{"formula": "MoCl₄(a) → MoCl₃(a) + Cl(a) on Si-terminated Mo₃Si(110) predosed to a coverage of 14.8 H atoms/nm²", "case": "cell cross-section 1.35 nm^2", "xc": "rev-vdW-DF2", "remark": "this method missed its lab check on clean surfaces' barriers; an adsorbed state may be short-lived; the saddle has no imaginary mode on a rigid slab; the layer rearranges into a higher form than its reference, and a lower one may exist", "activation barrier from the adsorbed reactant [eV]": 0.46}
{"formula": "Br loss from SiBr₃N(CH₃)₂* to give SiBr₂N(CH₃)₂* and Br* on the Si-terminated (210) facet of HfSi (axis convention b < c < a)", "xc": "r2SCAN+rVV10//rev-vdW-DF2", "remark": "the same calculation in rev-vdW-DF2 missed its lab check; the saddle is mainly another motion than the bond's breaking", "activation barrier from the adsorbed reactant [eV]": 0.17, "energy of the transition state relative to the gas-phase reactant [eV]": -0.98}
{"formula": "SiH₃N(CH₃)₂* → SiH₂N(CH₃)₂* + H*, Ni/Si-terminated NiSi(111), 0.6 iPr-dad nm⁻² precoverage", "case": "1.54 nm² cell, iPr-dad: 1,4-diisopropyl-1,4-diazabutadiene", "xc": "optB88-vdW//rev-vdW-DF2", "remark": "the same calculation in rev-vdW-DF2 missed its lab check on clean surfaces' barriers; an adsorbed state may be short-lived", "activation barrier from the adsorbed reactant [eV]": 0.08}
{"formula": "the reaction Ti(CH3)Cl* → Ti(CH3)* + Cl* on Al-terminated Al3Ti(110) precovered with 5.7 Al(CH3) per nm²", "case": "1.4 nm² cell", "xc": "optB88-vdW//rev-vdW-DF2", "remark": "the same calculation in rev-vdW-DF2 missed its lab check on clean surfaces' barriers; the layer has a lower arrangement that the search missed; the barrier may be too high, as the path starts above the reactants' lowest state; the layer rearranges into a higher form than its reference, and a lower one may exist; the search may have missed a lower arrangement of the layer", "activation barrier from the adsorbed reactant [eV]": 0.84, "energy of the transition state less that on the clean surface, both relative to the gas [eV]": -0.26}
{"formula": "N-transfer step from adsorbed NH₂N to the Rh(100) surface, NH₂N* → NH₂* + N*", "xc": "optB88-vdW//rev-vdW-DF2", "remark": "the same calculation in rev-vdW-DF2 missed its lab check", "activation barrier from the adsorbed reactant [eV]": 0.59}
{"formula": "reaction Mo((CH3)3CN)2(N(CH3)2)2* → Mo(CH3C(CH2)(CH3)N)((CH3)3CN)(N(CH3)2)2* + H* on Si-terminated tetragonal MoSi2(112) precovered with 4.8 CH3 per nm²", "case": "cell cross-section 1.65 nm^2", "xc": "r2SCAN+rVV10//rev-vdW-DF2", "remark": "the same calculation in rev-vdW-DF2 missed its lab check on clean surfaces' barriers; the surface itself rearranges; the layer rearranges into a higher form than its reference, and a lower one may exist", "activation barrier from the adsorbed reactant [eV]": 2.04, "energy of the transition state relative to the gas-phase reactant [eV]": 1.37}
{"formula": "reaction Ru(EtCp)2* → Ru(EtCp)* + (EtCp)* on Ru(0001) precovered with 7.5 CO per nm²", "case": "cell cross-section 1.59 nm^2", "xc": "rev-vdW-DF2", "remark": "this method missed its lab check on clean surfaces' barriers; DFT didn't follow the whole path", "activation barrier from the adsorbed reactant [eV]": 1.24}
{"formula": "the reaction WO2Cl2* → WOCl2* + O* on Si-terminated tetragonal WSi2(112) precovered with 12.1 O per nm²", "case": "1.24 nm² cell", "xc": "r2SCAN+rVV10//rev-vdW-DF2", "remark": "the same calculation in rev-vdW-DF2 missed its lab check on clean surfaces' barriers; the surface itself rearranges; the layer rearranges into a higher form than its reference, and a lower one may exist; an adsorbed state may be short-lived; it may split as it lands; the barrier may be far too high, as the path may not begin at the reactant's lowest pose; may include a further rebuilding of the surface; only an estimate, as no saddle converged", "activation barrier from the adsorbed reactant [eV]": 0.25}
{"formula": "reaction Ru(chd)(CO)3* → Ru(cyclo[CH2CHCHCHCHCH])(CO)3* + H* on Al-terminated RuAl(100) precovered with 14.9 Al per nm²", "case": "1.61 nm² cell, chd: 1,3-cyclohexadiene", "xc": "r2SCAN+rVV10//rev-vdW-DF2", "remark": "the same calculation in rev-vdW-DF2 missed its lab check on clean surfaces' barriers; the surface itself rearranges; the layer is metastable", "activation barrier from the adsorbed reactant [eV]": 1.78}
{"formula": "the reaction NiCp(NO)* → Ni(Cp)* + NO* on Al/Ni-terminated NiAl(110) precovered with 22.4 Ni per nm²", "case": "0.94 nm² cell", "xc": "rev-vdW-DF2", "remark": "this method missed its lab check on clean surfaces' barriers; the surface itself rearranges; the layer rearranges into a higher form than its reference, and a lower one may exist; an adsorbed state may be short-lived", "activation barrier from the adsorbed reactant [eV]": 0.41}
{"formula": "reaction SiH₃Cl* → SiH₃* + Cl* on Ru/Si-terminated CsCl-type RuSi(110) precovered with 12.3 F per nm²", "case": "cell cross-section 0.97 nm^2", "xc": "rev-vdW-DF2", "remark": "this method missed its lab check on clean surfaces' barriers; the surface itself rearranges; the layer rearranges into a lower form than its reference; an adsorbed state may be short-lived; it may split as it lands; the layer has a lower arrangement that the search missed; the barrier may be far too high, as the path may not begin at the reactant's lowest pose; counts from the reactant's rearranged layer; the top may be too high, as its layer is in a higher form than the reactant's; may include a further rebuilding of the surface; only an estimate, as no saddle converged", "activation barrier from the adsorbed reactant [eV]": 1.48}
{"formula": "reaction Ti(CH3NCH2)(N(CH3)2)* → Ti(N(CH3)2)* + CH3NCH2* on Si/Ti-terminated Ti5Si3(0001)", "xc": "rev-vdW-DF2", "remark": "this method missed its lab check; the program warned about an electronic state", "activation barrier from the adsorbed reactant [eV]": 0.76}
{"formula": "dissociation of adsorbed NH₂ into NH* and H* on Si-terminated Mo₅Si₃(110)", "xc": "optB88-vdW//rev-vdW-DF2", "remark": "the same calculation in rev-vdW-DF2 missed its lab check", "activation barrier from the adsorbed reactant [eV]": 1.41}
{"formula": "reaction AlH(iPr-amd)* → Al(iPr-amd)* + H* on Al/Cu-terminated η2-CuAl(001) (axes b < c < a)", "case": "iPr-amd: N,N'-diisopropylacetamidinate", "xc": "rev-vdW-DF2", "remark": "this method missed its lab check; the barrier may be far too high, as the path may not begin at the reactant's lowest pose", "activation barrier from the adsorbed reactant [eV]": 1.03}
{"formula": "reaction CoCp2* → Co(Cp)* + (Cp)* on Co/Si-terminated CoSi(100) precovered with 6.4 Cl per nm²", "case": "cell cross-section 1.56 nm^2", "xc": "r2SCAN+rVV10//rev-vdW-DF2", "remark": "the same calculation in rev-vdW-DF2 missed its lab check on clean surfaces' barriers; includes a transfer of charge that depends on the cell, and is probably overstated; the energy of spin polarization is rev-vdW-DF2's; DFT didn't follow the whole path; the slab's lower magnetic state isn't used; may be off by tenths of an eV, from the treatment of spin", "activation barrier from the adsorbed reactant [eV]": 2.53}
{"formula": "reaction Hf(NH3)Cp2Cl* → Hf(NH2)Cp2Cl* + H* on Hf/N-terminated HfN(100)", "xc": "RPBE//rev-vdW-DF2", "activation barrier from the adsorbed reactant [eV]": 0.83}